DFT results

Task: estimate the DFT-r2SCAN result for SrPt2B2C [I4/mmm].
Answer: crystal density 10.52 g/cm3, energy above the lowest-energy combination of other phases 37 meV per atom, cohesion energy 6.09 eV atom⁻¹ and DOS at the Fermi level 0.13 per eV per atom

Task: estimate the DFT-r2SCAN result for NaCdBi [F-43m].
Answer: crystal density 6.61 g/cm3, cohesion energy 1.78 eV atom⁻¹ and DOS at the Fermi level 0.011 per eV per atom